DFT results

compound; case; theory; remark; energy of the transition state less that on the clean surface, both relative to the gas [eV]
the reaction RuCp2* → Ru(cyclo[CCHCHCHCH])(Cp)* + H* on Ru(0001) precovered with 7.5 NH per nm²; 1.59 nm² cell; r2SCAN+rVV10//rev-vdW-DF2; "the same calculation in rev-vdW-DF2 missed its lab check on clean surfaces' barriers; it binds differently on the clean surface"; 0.57
reaction Mo(C6H6)* → Mo* + C6H6* on Mo(110) precovered with 4.5 CN per nm²; surface cell area 1.12 nm²; rev-vdW-DF2; "this method missed its lab check on clean surfaces' barriers; the layer rearranges into a higher form than its reference, and a lower one may exist; the clean surface was searched harder than the layer; only an estimate, as no saddle converged; it binds differently on the clean surface"; 1.82